ωB97M-V//ωB97X-D3(BJ) gives the gas-phase ion-pair formation e⁻ + ZnEt(NH2) → ZnEt⁺ + NH2⁻ + e⁻ (remark: not checked against measurements) a minimum energy thermochemically required for the reaction at 0 K of 9.90 eV.